Relaxed structures from a DFT study of one added water molecule (whole or as two hydroxyls) in amorphous Ga-Zn oxide (Ga:Zn = 1:2)

They can include metastable forms and reference structures, such as a clean host or a free molecule. Learned potentials proposed many of the starting structures, and made any amorphous part.

A periodic cell (Ga24H2O85Zn48), relaxed in r2SCAN:
159
Lattice="12.67 0 0 0 12.67 0 0 0 12.67" pbc="T T T"
Ga 0.509 9.086 0.072
O 8.646 9.947 0.118
Zn 3.403 10.651 0.143
O 6.662 11.65 0.143
O 6.678 7.935 0.431
O 11.834 10.29 0.592
Zn 5.777 0.569 0.768
Zn 6.985 6.073 0.922
O 3.989 12.361 0.871
Zn 10.207 9.292 1.046
Zn 6.844 9.916 1.029
O 11.938 0.937 1.054
Zn 8.831 3.812 1.098
Ga 10.091 0.688 1.194
Zn 1.01 6.009 1.245
Ga 10.278 6.254 1.295
O 1.21 7.952 1.447
H 1.933 1.903 1.475
O 8.941 2.029 1.697
Zn 4.258 5.65 1.886
Zn 12.134 11.735 1.892
O 2.519 4.995 2.046
O 2.982 10.153 1.983
O 8.711 5.595 2.074
O 11.909 5.807 2.177
O 1.863 1.964 2.462
O 10.225 12.06 2.506
O 6.157 1.105 2.569
O 5.914 6.185 2.647
O 10.367 8.008 2.576
Zn 4.399 11.286 2.614
Ga 2.218 8.784 2.81
O 5.957 9.979 2.756
Ga 7.727 1.838 3.11
Ga 2.354 3.608 3.191
Zn 5.669 8.04 3.279
O 0.651 11.683 3.324
Zn 12.13 7.554 3.387
Zn 2.007 0.308 3.485
Zn 7.425 5.268 3.529
O 3.68 7.947 3.626
Zn 11.955 4.562 3.691
Zn 4.885 1.603 3.926
O 7.191 3.394 3.912
Zn 9.185 8.072 4.02
O 0.791 8.839 4.021
O 3.812 12.527 3.976
O 3.674 3.013 4.318
Ga 9.988 12.05 4.337
O 8.629 0.924 4.431
O 0.957 3.843 4.439
Zn 6.941 10.277 4.405
O 10.427 3.85 4.518
O 7.346 8.232 4.547
Ga 0.189 10.502 4.646
O 11.045 10.464 4.807
O 12.128 6.306 4.994
O 8.599 10.968 5.053
Zn 10.115 2.161 5.24
H 0.254 1.058 5.274
O 1.231 1.039 5.401
O 2.956 5.63 5.376
O 8.095 5.645 5.372
Ga 3.599 7.362 5.366
O 11.025 0.5 5.513
Zn 2.209 2.764 5.641
Zn 10.016 5.3 5.656
Zn 1.1 5.458 5.665
Zn 4.434 12.094 5.749
O 5.617 1.16 5.847
Zn 7.428 3.752 5.804
O 5.345 6.828 5.784
O 9.882 8.092 5.847
O 5.713 10.695 5.83
Zn 7.579 0.855 6.091
Ga 7.123 7.114 6.096
Ga 9.642 9.904 6.182
O 1.091 10.944 6.191
Zn 4.558 5.098 6.431
Zn 11.632 7.479 6.476
O 8.725 2.561 6.709
O 2.722 8.145 6.742
Ga 1.53 12.588 6.925
O 5.877 3.793 6.952
Ga 4.873 2.149 7.225
O 3.105 2.681 7.294
O 3.318 12.53 7.261
Zn 11.168 12.482 7.325
O 10.657 5.819 7.408
Zn 1.665 9.564 7.392
O 8.042 9.564 7.446
Ga 6.632 10.784 7.388
O 10.571 10.647 7.615
O 7.603 12.37 7.608
O 0.962 5.133 7.71
O 0.014 8.426 7.755
O 7.466 6.75 7.887
Zn 2.192 6.822 8.011
O 0.226 0.299 8.131
O 3.728 5.569 8.125
Ga 9.629 2.672 8.336
O 11.415 3.129 8.285
Ga 11.93 4.878 8.409
Zn 2.531 4.014 8.51
Zn 9.313 6.566 8.534
Ga 11.525 9.475 8.704
O 10.043 0.879 8.768
Zn 6.684 3.678 8.829
O 5.497 10.665 8.803
O 5.697 1.971 8.862
Zn 3.8 11.621 8.919
O 2.306 10.315 9.109
Ga 8.627 9.459 9.188
Ga 8.497 12.626 9.18
O 10.117 8.317 9.263
Zn 12.152 1.511 9.447
O 8.535 3.588 9.462
Ga 6.822 6.713 9.659
Ga 4.102 5.793 9.924
O 2.458 7.085 9.984
O 5.92 4.967 10.051
O 11.784 5.666 10.074
O 5.141 7.365 10.112
O 8.908 11.04 10.094
O 7.347 8.668 10.232
Zn 5.535 9.438 10.208
O 11.968 10.296 10.21
Zn 1.025 11.211 10.267
Ga 5.684 1.015 10.425
O 3.1 4.243 10.36
O 8.535 6.36 10.382
O 4.126 0.024 10.486
Zn 2.698 8.937 10.518
O 7.427 0.429 10.597
Zn 0.915 6.387 10.837
Zn 10.868 7.329 10.895
O 0.061 0.025 11.009
O 12.306 2.651 11.015
Zn 8.695 4.599 11.14
Zn 11.19 11.459 11.501
Zn 11.75 4.35 11.636
O 12.589 7.822 11.605
O 4.315 9.3 11.701
Zn 2.104 3.705 11.841
Ga 8.196 11.631 11.833
Zn 5.593 3.996 11.86
Zn 8.245 8.138 11.916
O 1.751 10.12 11.859
O 5.287 2.032 11.993
Zn 3.448 0.866 12.081
Ga 0.202 1.383 12.221
Zn 4.976 7.533 12.177
O 9.767 12.543 12.249
O 0.838 5.052 12.27
O 1.952 1.943 12.539
O 7.359 4.414 12.605
O 10.177 4.714 12.625
O 4.693 5.672 12.649
O 9.98 7.527 12.633

A periodic cell (Ga24H2O85Zn48), relaxed in HSE06:
159
Lattice="12.67 0 0 0 12.67 0 0 0 12.67" pbc="T T T"
Ga 0.514 9.086 0.08
O 8.655 9.941 0.116
Zn 3.409 10.63 0.144
O 6.68 11.644 0.15
O 6.688 7.926 0.424
O 11.839 10.285 0.6
Zn 5.79 0.561 0.769
Zn 6.975 6.064 0.929
O 4.006 12.344 0.863
O 11.931 0.936 1.038
Zn 10.214 9.278 1.041
Zn 6.859 9.911 1.034
Zn 8.834 3.808 1.086
Ga 10.089 0.691 1.197
Zn 1.012 6.001 1.253
Ga 10.274 6.246 1.291
O 1.214 7.95 1.446
H 1.928 1.904 1.474
O 8.948 2.03 1.706
Zn 4.262 5.634 1.882
Zn 12.129 11.743 1.898
O 2.994 10.132 1.981
O 2.518 5.001 2.069
O 8.711 5.588 2.065
O 11.902 5.803 2.173
O 1.845 1.966 2.455
O 10.232 12.077 2.514
O 6.164 1.121 2.562
O 10.356 8.004 2.579
Zn 4.397 11.276 2.612
O 5.913 6.182 2.655
Ga 2.215 8.779 2.812
O 5.967 9.973 2.759
Ga 7.733 1.838 3.113
Ga 2.342 3.602 3.187
Zn 5.66 8.036 3.293
O 0.662 11.671 3.315
Zn 12.119 7.55 3.387
Zn 2.003 0.312 3.486
Zn 7.433 5.264 3.525
O 3.672 7.957 3.644
Zn 11.954 4.558 3.691
Zn 4.887 1.593 3.923
O 7.204 3.392 3.913
Zn 9.188 8.091 4.035
O 0.783 8.844 4.009
O 3.81 12.522 3.972
O 3.665 3.002 4.296
Ga 9.993 12.052 4.341
O 8.622 0.921 4.434
O 0.958 3.84 4.438
Zn 6.936 10.271 4.418
O 10.436 3.851 4.53
O 7.342 8.231 4.557
Ga 0.191 10.504 4.641
O 11.052 10.474 4.811
O 12.124 6.309 4.996
O 8.611 10.958 5.04
Zn 10.102 2.16 5.238
H 0.25 1.058 5.277
O 1.223 1.035 5.401
O 2.951 5.634 5.389
O 8.097 5.65 5.371
Ga 3.59 7.36 5.373
O 11.024 0.505 5.508
Zn 2.221 2.748 5.629
Zn 10.021 5.305 5.658
Zn 1.093 5.446 5.667
O 5.613 1.168 5.849
Zn 7.433 3.757 5.803
O 5.338 6.835 5.787
O 5.719 10.714 5.838
Zn 4.429 12.101 5.751
O 9.888 8.112 5.853
Zn 7.573 0.856 6.098
Ga 7.115 7.108 6.09
Ga 9.643 9.917 6.189
O 1.088 10.943 6.186
Zn 4.56 5.107 6.435
Zn 11.63 7.482 6.479
O 8.725 2.564 6.713
O 2.713 8.141 6.744
O 5.883 3.797 6.949
Ga 1.521 12.583 6.92
Ga 4.881 2.163 7.224
O 3.117 2.687 7.284
O 3.302 12.522 7.256
Zn 11.164 12.496 7.325
O 10.656 5.822 7.414
Zn 1.658 9.564 7.391
Ga 6.63 10.789 7.396
O 8.046 9.584 7.454
O 10.57 10.659 7.615
O 7.599 12.372 7.616
O 0.953 5.133 7.711
O 12.667 8.447 7.754
O 7.461 6.768 7.88
Zn 2.207 6.817 8.017
O 0.224 0.318 8.117
O 3.732 5.564 8.128
Ga 9.624 2.673 8.34
O 11.402 3.14 8.308
Ga 11.926 4.885 8.412
Zn 2.53 4.015 8.5
Zn 9.308 6.589 8.527
Ga 11.512 9.489 8.704
O 10.031 0.885 8.77
Zn 6.683 3.673 8.833
O 5.486 10.657 8.795
O 5.697 1.97 8.858
Zn 3.794 11.622 8.918
O 2.298 10.318 9.112
Ga 8.621 9.464 9.192
Ga 8.492 12.627 9.184
O 10.112 8.329 9.268
Zn 12.16 1.52 9.449
O 8.531 3.579 9.464
Ga 6.82 6.707 9.649
Ga 4.102 5.784 9.922
O 5.916 4.964 10.047
O 2.464 7.081 9.987
O 11.789 5.668 10.075
O 5.146 7.351 10.109
O 8.895 11.042 10.095
O 7.347 8.663 10.226
Zn 5.538 9.426 10.195
O 11.951 10.301 10.21
Zn 1.012 11.195 10.282
Ga 5.682 1.017 10.419
O 3.086 4.246 10.353
O 8.525 6.36 10.37
O 4.122 0.041 10.474
Zn 2.693 8.939 10.515
O 7.419 0.423 10.595
Zn 0.919 6.39 10.845
Zn 10.887 7.339 10.894
O 0.053 0.031 11.004
O 12.373 2.666 11.016
Zn 8.689 4.606 11.136
Zn 11.195 11.464 11.516
Zn 11.758 4.352 11.634
O 12.604 7.838 11.598
O 4.312 9.29 11.685
Zn 2.058 3.678 11.8
Ga 8.201 11.627 11.835
Zn 5.6 3.994 11.863
Zn 8.25 8.138 11.912
O 1.749 10.12 11.866
O 5.294 2.026 11.989
Zn 3.468 0.867 12.089
Ga 0.214 1.374 12.22
Zn 4.996 7.53 12.166
O 0.842 5.056 12.273
O 9.76 12.543 12.259
O 1.958 1.928 12.543
O 7.363 4.41 12.602
O 10.18 4.705 12.618
O 9.987 7.516 12.629
O 4.71 5.67 12.659

A periodic cell (Ga24H2O85Zn48), relaxed in r2SCAN:
159
Lattice="12.67 0 0 0 12.67 0 0 0 12.67" pbc="T T T"
Ga 0.514 9.128 0.087
O 8.662 9.947 0.07
Zn 3.415 10.671 0.114
O 6.703 11.677 0.131
O 6.692 7.946 0.384
O 11.801 10.307 0.569
Zn 5.805 0.59 0.729
O 4.028 12.364 0.844
Zn 7.145 6.155 0.921
Zn 10.2 9.271 1.024
Zn 6.877 9.945 1.001
O 11.957 0.978 1.108
Zn 8.831 3.822 1.101
Ga 10.092 0.69 1.205
Zn 1.033 6.066 1.28
Ga 10.312 6.262 1.313
Zn 4.327 5.708 1.522
O 1.153 8.024 1.501
H 1.904 1.835 1.635
O 8.954 2.043 1.684
O 3.056 10.096 1.941
Zn 12.098 11.669 1.94
O 8.738 5.605 2.086
O 2.631 5.388 2.214
O 11.929 5.803 2.196
H 0.528 1.593 2.257
O 6.157 1.182 2.506
O 1.461 1.753 2.521
O 5.892 6.201 2.531
O 10.226 12.068 2.517
O 10.381 8.007 2.568
Zn 4.4 11.309 2.58
O 5.97 9.987 2.704
Ga 2.212 8.83 2.854
Ga 7.726 1.869 3.093
Zn 5.638 8.057 3.203
O 0.696 11.489 3.278
Zn 12.143 7.551 3.4
Zn 7.38 5.304 3.508
Zn 1.945 0.183 3.725
Zn 12.045 4.528 3.691
O 3.711 8.088 3.731
Ga 2.752 4.585 3.818
Zn 4.88 1.653 3.86
O 7.217 3.433 3.896
O 3.845 12.564 3.932
Zn 9.198 8.099 4.014
O 0.816 8.778 4.108
O 3.72 3.109 4.202
Ga 9.922 12.025 4.346
O 8.604 0.931 4.394
Zn 6.887 10.261 4.385
O 10.525 3.801 4.529
O 1.073 4.04 4.491
O 7.33 8.215 4.49
Ga 0.143 10.447 4.683
O 10.993 10.394 4.775
O 12.049 6.32 5.031
O 8.551 10.929 5.029
Zn 10.191 2.118 5.248
O 2.963 5.704 5.339
O 8.15 5.667 5.323
O 1.285 0.989 5.367
Zn 2.22 2.58 5.436
Ga 3.662 7.464 5.435
O 10.852 0.391 5.6
Zn 10.09 5.312 5.604
Zn 4.421 12.154 5.738
O 5.633 1.201 5.79
Zn 7.513 3.779 5.784
Zn 1 5.496 5.844
O 5.377 6.849 5.835
O 5.679 10.717 5.81
O 9.807 8.078 5.876
Zn 7.596 0.888 6.067
Ga 7.19 7.135 6.069
Ga 9.608 9.906 6.183
O 1.022 10.933 6.22
Zn 11.57 7.506 6.509
Zn 4.664 5.191 6.607
O 8.772 2.576 6.708
O 2.724 8.131 6.813
Ga 1.492 12.643 6.849
O 5.967 3.825 6.943
O 3.183 2.834 7.109
Ga 4.903 2.205 7.161
O 3.296 12.534 7.251
O 10.655 5.795 7.431
Zn 1.655 9.583 7.395
O 8.012 9.576 7.43
Ga 6.62 10.819 7.355
Zn 11.214 12.452 7.368
O 10.554 10.615 7.623
O 7.622 12.386 7.573
O 0.959 5.194 7.781
O 0.012 8.403 7.772
O 7.485 6.733 7.859
Zn 2.196 6.87 8.139
O 0.265 0.242 8.199
O 3.719 5.612 8.199
Ga 9.664 2.67 8.34
O 11.453 3.134 8.364
Zn 2.56 3.996 8.448
Ga 11.924 4.896 8.467
Zn 9.312 6.559 8.544
Ga 11.525 9.464 8.71
O 10.068 0.887 8.794
O 5.698 1.975 8.813
Zn 6.736 3.655 8.814
O 5.496 10.725 8.778
Zn 3.775 11.646 8.891
O 2.305 10.307 9.114
Ga 8.511 12.637 9.147
Ga 8.63 9.479 9.162
O 10.111 8.313 9.276
Zn 12.21 1.526 9.46
O 8.573 3.59 9.476
Ga 6.8 6.699 9.61
O 5.925 4.945 10.009
O 5.139 7.373 10.045
O 11.788 5.667 10.136
Ga 4.075 5.757 10.059
O 2.464 7.084 10.091
Zn 5.524 9.444 10.124
O 8.931 11.056 10.074
O 7.34 8.688 10.187
O 11.975 10.294 10.207
Zn 1.01 11.251 10.214
O 3.024 4.178 10.306
Ga 5.681 1.009 10.37
O 8.5 6.372 10.383
O 4.112 0.045 10.466
Zn 2.684 8.964 10.536
O 7.43 0.434 10.559
Zn 0.921 6.38 10.929
Zn 10.889 7.349 10.906
O 0.031 0.034 11.027
O 12.519 2.701 11.039
Zn 8.719 4.62 11.14
Zn 11.179 11.441 11.498
O 12.591 7.835 11.649
O 4.33 9.343 11.649
Zn 1.967 3.601 11.722
Zn 11.777 4.34 11.689
Zn 5.662 3.968 11.785
Zn 8.259 8.151 11.843
Ga 8.215 11.656 11.8
O 5.32 2.037 11.944
O 1.739 10.165 11.859
Zn 3.471 0.882 12.073
Zn 5.036 7.593 12.085
Ga 0.25 1.352 12.251
O 4.546 5.693 12.303
O 9.785 12.566 12.252
O 0.867 5.041 12.353
O 1.984 1.913 12.639
O 7.357 4.47 12.615
O 10.184 4.702 12.63
O 9.965 7.506 12.632

A periodic cell (Ga24H2O85Zn48), relaxed in HSE06:
159
Lattice="12.67 0 0 0 12.67 0 0 0 12.67" pbc="T T T"
Ga 0.518 9.12 0.091
O 8.671 9.947 0.075
Zn 3.421 10.646 0.12
O 6.726 11.68 0.144
O 6.701 7.937 0.381
O 11.81 10.298 0.58
Zn 5.813 0.588 0.731
O 4.043 12.347 0.833
Zn 7.142 6.144 0.926
Zn 10.206 9.259 1.024
Zn 6.888 9.946 1.008
O 11.959 0.982 1.097
Zn 8.837 3.817 1.083
Ga 10.097 0.696 1.21
Zn 1.034 6.055 1.286
Ga 10.308 6.255 1.31
Zn 4.331 5.689 1.536
O 1.167 8.015 1.492
H 1.889 1.842 1.621
O 8.961 2.044 1.693
O 3.062 10.082 1.946
Zn 12.099 11.673 1.944
O 8.741 5.596 2.077
H 0.515 1.584 2.229
O 2.632 5.369 2.217
O 11.923 5.803 2.195
O 6.159 1.203 2.501
O 1.441 1.755 2.5
O 5.897 6.198 2.534
O 10.236 12.083 2.523
O 10.366 8.003 2.574
Zn 4.394 11.306 2.579
O 5.977 9.981 2.709
Ga 2.21 8.822 2.851
Ga 7.729 1.868 3.094
Zn 5.633 8.055 3.21
O 0.703 11.489 3.274
Zn 12.128 7.549 3.404
Zn 7.393 5.296 3.504
Zn 1.938 0.198 3.72
Zn 12.039 4.521 3.687
O 3.702 8.08 3.734
Ga 2.737 4.571 3.817
Zn 4.876 1.648 3.859
O 7.227 3.43 3.896
O 3.841 12.563 3.929
Zn 9.196 8.122 4.033
O 0.807 8.784 4.089
O 3.706 3.102 4.193
Ga 9.93 12.024 4.347
O 8.591 0.923 4.395
Zn 6.883 10.256 4.399
O 10.526 3.806 4.537
O 1.066 4.036 4.492
O 7.321 8.211 4.504
Ga 0.153 10.453 4.679
O 11.008 10.407 4.785
O 12.047 6.324 5.036
O 8.568 10.91 5.009
Zn 10.169 2.121 5.244
O 2.953 5.695 5.329
O 8.148 5.669 5.325
O 1.294 0.989 5.37
Zn 2.221 2.582 5.448
Ga 3.65 7.45 5.431
O 10.844 0.399 5.592
Zn 10.095 5.318 5.607
Zn 4.416 12.16 5.737
O 5.626 1.208 5.795
Zn 7.508 3.782 5.783
Zn 0.992 5.487 5.841
O 5.361 6.837 5.831
O 5.688 10.735 5.819
O 9.819 8.1 5.883
Zn 7.588 0.887 6.073
Ga 7.169 7.12 6.06
Ga 9.615 9.92 6.192
O 1.036 10.932 6.211
Zn 11.573 7.512 6.514
Zn 4.648 5.176 6.598
O 8.767 2.58 6.71
O 2.706 8.117 6.8
Ga 1.491 12.641 6.846
O 5.964 3.824 6.942
O 3.19 2.839 7.115
Ga 4.904 2.207 7.166
O 3.289 12.533 7.25
O 10.655 5.803 7.435
Zn 1.655 9.582 7.395
O 8.022 9.601 7.441
Ga 6.62 10.825 7.365
Zn 11.208 12.469 7.362
O 10.556 10.629 7.626
O 7.617 12.391 7.583
O 0.951 5.192 7.78
O 0 8.426 7.775
O 7.477 6.758 7.851
Zn 2.207 6.863 8.142
O 0.259 0.265 8.179
O 3.72 5.606 8.197
Ga 9.657 2.671 8.341
O 11.438 3.146 8.371
Zn 2.556 3.999 8.454
Ga 11.918 4.901 8.466
Zn 9.307 6.591 8.527
Ga 11.517 9.48 8.713
O 10.053 0.894 8.795
O 5.695 1.974 8.814
Zn 6.73 3.65 8.816
O 5.487 10.714 8.772
Zn 3.773 11.648 8.891
O 2.305 10.306 9.117
Ga 8.629 9.487 9.168
Ga 8.505 12.64 9.154
O 10.109 8.328 9.281
Zn 12.209 1.53 9.457
O 8.565 3.578 9.476
Ga 6.804 6.695 9.602
O 5.926 4.947 10.005
Ga 4.082 5.752 10.049
O 5.147 7.362 10.041
O 11.794 5.668 10.132
O 2.471 7.078 10.09
Zn 5.533 9.435 10.118
O 8.919 11.062 10.079
O 7.345 8.685 10.185
O 11.965 10.301 10.211
Zn 1.009 11.226 10.239
O 3.029 4.184 10.31
Ga 5.678 1.012 10.371
O 8.5 6.373 10.365
O 4.108 0.061 10.457
Zn 2.691 8.962 10.534
O 7.421 0.431 10.56
Zn 0.923 6.385 10.93
Zn 10.896 7.349 10.906
O 0.042 0.035 11.03
O 12.523 2.697 11.04
Zn 8.715 4.626 11.131
Zn 11.194 11.45 11.516
O 12.597 7.842 11.644
O 4.334 9.331 11.64
Zn 1.971 3.605 11.726
Zn 11.787 4.342 11.683
Zn 5.663 3.972 11.788
Zn 8.261 8.16 11.846
Ga 8.224 11.658 11.806
O 5.323 2.035 11.944
O 1.742 10.152 11.867
Zn 3.485 0.883 12.082
Zn 5.053 7.585 12.075
Ga 0.258 1.353 12.245
O 0.871 5.044 12.35
O 4.562 5.687 12.322
O 9.786 12.568 12.262
O 1.987 1.912 12.636
O 7.363 4.465 12.607
O 10.19 4.699 12.623
O 9.968 7.498 12.632
